Computed values

formula & symmetry & measured & theory & remark & result \\
\hline
NaCrS$_2$O$_8$ & P$\bar{3}$, trigonal & - & r2SCAN+U & - & calculated direct gap E$_g$^dir 3.52 eV \\
epsilon-Bi2O3 & Pccn & Bi2O3 (α, monoclinic, P21/c): band gap = 2.85 eV; Bi2O3 (β, tetragonal, P-421c): band gap = 2.58 eV & hybrid DFT (HSE06) & - & calculated direct gap E$_g$^dir 3.27 eV; calculated band gap including spin-orbit coupling 3.18 eV; calculated spin-orbit-corrected direct band-gap energy 3.18 eV \\
PdCaSrO$_3$ & Imm2, orthorhombic & - & hybrid DFT (HSE06) & - & calculated direct gap E$_g$^dir 2.41 eV; calculated band gap including spin-orbit coupling 2.15 eV \\
Rb2KRuF6 & C2/m & - & DFT (r2SCAN) & - & calculated direct gap E$_g$^dir 0.81 eV \\
Na2CrF8 & C2/m & - & hybrid DFT (HSE06) & - & calculated direct gap E$_g$^dir 2.36 eV \\
CsRhS$_2$O$_8$ & P$\bar{3}$, trigonal & - & DFT (r2SCAN) & - & calculated direct gap E$_g$^dir 2.37 eV \\
VAl$_2$ZnO$_6$ & C2/c, monoclinic & - & hybrid DFT (HSE06) & - & calculated direct gap E$_g$^dir 2.92 eV \\
AuYBaSe$_3$ & Cmcm, orthorhombic & - & hybrid DFT (HSE06) & - & calculated direct gap E$_g$^dir 2.20 eV; calculated band gap including spin-orbit coupling 1.88 eV; calculated spin-orbit-corrected direct band-gap energy 2.14 eV \\
C$_6$H$_{14}$N$_8$O$_4$ & P2$_1$/c, monoclinic & - & hybrid DFT (HSE06) & - & calculated direct gap E$_g$^dir 4.27 eV; calculated band gap including spin-orbit coupling 4.25 eV \\
WP$_2$O$_7$ & Pa$\bar{3}$, cubic & - & hybrid DFT (HSE06) & - & calculated direct gap E$_g$^dir 1.63 eV \\
RhCaLiH$_6$ & F$\bar{4}$3m, cubic & - & hybrid DFT (HSE06) & - & calculated direct gap E$_g$^dir 4.78 eV; calculated band gap including spin-orbit coupling 4.02 eV \\
K2PbP2O7 & P-1 & - & hybrid DFT (HSE06) & - & calculated direct gap E$_g$^dir 5.75 eV; calculated band gap including spin-orbit coupling 5.26 eV; calculated spin-orbit-corrected direct band-gap energy 5.33 eV \\
K2TlRhBr6 & R-3 & - & hybrid DFT (HSE06) & - & calculated direct gap E$_g$^dir 2.33 eV; calculated band gap including spin-orbit coupling 2.18 eV; calculated spin-orbit-corrected direct band-gap energy 2.23 eV \\
NaAcMo2O8 & I-4 & - & hybrid DFT (HSE06) & - & calculated direct gap E$_g$^dir 5.17 eV; calculated band gap including spin-orbit coupling 5.15 eV; calculated spin-orbit-corrected direct band-gap energy 5.15 eV \\
C13H11BrF3NO4 & P-1 & - & hybrid DFT (HSE06) & - & calculated direct gap E$_g$^dir 4.31 eV; calculated band gap including spin-orbit coupling 4.30 eV \\
LiAlMo2O8 & P-1 & - & hybrid DFT (HSE06) & - & calculated direct gap E$_g$^dir 5.23 eV; calculated band gap including spin-orbit coupling 5.15 eV \\
Co$_3$NiF$_8$ & P1, triclinic & - & r2SCAN+U & - & calculated direct gap E$_g$^dir 3.79 eV \\
LaNa$_2$KBr$_6$ & R3, rhombohedral & - & hybrid DFT (HSE06) & - & calculated direct gap E$_g$^dir 5.83 eV; calculated band gap including spin-orbit coupling 5.62 eV; calculated spin-orbit-corrected direct band-gap energy 5.69 eV \\
C$_{10}$H$_8$F$_3$LiN$_4$O & P$\bar{1}$, triclinic & - & hybrid DFT (HSE06) & - & calculated direct gap E$_g$^dir 4.54 eV; calculated band gap including spin-orbit coupling 4.52 eV \\
PtLiH$_2$F$_8$ & P$\bar{1}$, triclinic & - & hybrid DFT (HSE06) & - & calculated direct gap E$_g$^dir 1.88 eV \\
Ga$_2$SbOCl$_7$ & P2$_1$/m, monoclinic & - & hybrid DFT (HSE06) & - & calculated direct gap E$_g$^dir 5.04 eV; calculated band gap including spin-orbit coupling 4.92 eV; calculated spin-orbit-corrected direct band-gap energy 4.96 eV \\
OsLi$_2$Br$_6$ & P$\bar{3}$1m, trigonal & - & hybrid DFT (HSE06) & - & calculated direct gap E$_g$^dir 1.39 eV \\
UTlRbBr$_6$ & P$\bar{3}$1c, trigonal & - & hybrid DFT (HSE06) & - & calculated direct gap E$_g$^dir 2.98 eV \\
double perovskite UMnSr$_2$O$_6$ & - & - & hybrid DFT (HSE06) & - & calculated direct gap E$_g$^dir 2.42 eV; calculated band gap including spin-orbit coupling 2.34 eV \\
Cs2Ac2PuO6 & C2/m & - & hybrid DFT (HSE06) & - & calculated direct gap E$_g$^dir 3.21 eV \\
orthorhombic AgTaO3 & Cmcm & - & hybrid DFT (HSE06) & - & calculated direct gap E$_g$^dir 3.27 eV; calculated band gap including spin-orbit coupling 3.20 eV; calculated spin-orbit-corrected direct band-gap energy 3.20 eV \\
LiClF & P$\bar{1}$, triclinic & - & hybrid DFT (HSE06) & - & calculated direct gap E$_g$^dir 4.77 eV; calculated band gap including spin-orbit coupling 4.72 eV \\
PdZnLa$_2$O$_6$ & P2$_1$/c, monoclinic & - & hybrid DFT (HSE06) & - & calculated direct gap E$_g$^dir 2.95 eV; calculated band gap including spin-orbit coupling 2.90 eV \\
Sr2NdCu2GaO7 & Ima2 & - & hybrid DFT (HSE06) & 4f levels left out & calculated direct gap E$_g$^dir 3.26 eV \\
BaCuGaP2 & C2/m & - & hybrid DFT (HSE06) & - & calculated direct gap E$_g$^dir 0.66 eV; calculated band gap including spin-orbit coupling 0.50 eV; calculated spin-orbit-corrected direct band-gap energy 0.66 eV \\
ordered Hg$_{0.5}$Cd$_{0.5}$Te & Pmn2$_1$, orthorhombic & - & GW (G₀W₀@r2SCAN) & - & calculated direct gap E$_g$^dir 0.67 eV; spectral weight of the quasiparticle peak at the VBM 0.72; renormalisation factor Z at the conduction-band minimum 0.74; calculated band gap including spin-orbit coupling 0.44 eV; calculated spin-orbit-corrected direct band-gap energy 0.44 eV \\
Au$_6$Cs$_4$S$_5$ & P31m, trigonal & - & hybrid DFT (HSE06) & - & calculated direct gap E$_g$^dir 3.16 eV; calculated band gap including spin-orbit coupling 3.02 eV; calculated spin-orbit-corrected direct band-gap energy 3.06 eV \\